Simulation summary

r2SCAN predicts that an O atom (bonded to 2 In, 1 Ga and 1 Zn; 3.69 Å from the defect) at an O vacancy (charge +2; the missing O was bonded to 1 In, 1 Ga and 2 Zn; nearest metals Ga at 2.4 Å, In at 2.5 Å, Zn at 2.5 Å, Zn at 2.8 Å and Ga at 3.2 Å) in amorphous InGaZnO4 of low density (5.53 g/cm³) (remark: not checked against measurements; a learned potential made the glass; without the cell's charged background, about 0.2 eV higher per unit of positive charge; with the core hole its sign may differ) has an O 1s binding energy shift without final-state effects, relative to the O average in the defect-free film of 0.63 eV and an initial-state O 1s core-level binding energy shift relative to the same atom in the defect-free structure of 0.20 eV.